DFT results

With transition-state theory on r²SCAN+rVV10, we obtain for the reaction Ru(dmbd)(CO)3 → Ru(dmbd)(CO)2* + CO (Ru(dmbd)(CO)3 = tricarbonyl(2,3-dimethylbutadiene)ruthenium) on hydroxylated monoclinic HfO2(-111), with 2.3 terminal OH and 2.3 bridging OH per nm² (1.31 nm² cell, gas at 10 Pa) (remark: this method missed its lab check on sticking probabilities; with estimated vibrations) a lg(r_net / s⁻¹) per site, competing pathways excluded, T = 150 °C of -7.1, a lg(r_net / s⁻¹) per site, competing pathways excluded, T = 250 °C of -6.0, a lg(r_net / s⁻¹) per site, competing pathways excluded, T = 350 °C of -5.3 and a lg(r_net / s⁻¹) per site, competing pathways excluded, T = 450 °C of -4.7.